1. KBaAs (P63/mmc): DFT (r2SCAN) theoretical least direct gap 1.08 eV
2. PbZn2SnO6 (No. 146): hybrid DFT (HSE06) theoretical least direct gap 2.23 eV
3. LaBO3 (lanthanum borate) (No. 62): hybrid DFT (HSE06) theoretical least direct gap 6.72 eV
4. BeSiN2 (beryllium silicon nitride) (No. 26): DFT (r2SCAN) theoretical least direct gap 6.21 eV
5. pyrargyrite silver thioantimonite: hybrid DFT (HSE06) theoretical least direct gap 1.52 eV
6. AgAl2Te3Br (No. 8): hybrid DFT (HSE06) theoretical least direct gap 2.15 eV
7. CsTlHfO3 (No. 40): hybrid DFT (HSE06) theoretical least direct gap 4.03 eV, density 7.62 g/cm³, energy above competing phases 77 meV/atom
8. LaSbO4 (lanthanum orthoantimonate) (No. 15): hybrid DFT (HSE06) theoretical least direct gap 4.16 eV
9. NaZnP (No. 129): hybrid DFT (HSE06) theoretical least direct gap 1.79 eV
10. Tl2HgSb2Te5 (No. 8): hybrid DFT (HSE06) theoretical least direct gap 0.64 eV
11. Sr3Lu2O2F8 (C2/m): DFT (r2SCAN) theoretical least direct gap 5.09 eV
12. AgMg2InTe4 (I-4): HSEsol theoretical least direct gap 1.87 eV, density 4.90 g/cm³, energy above competing phases 11 meV/atom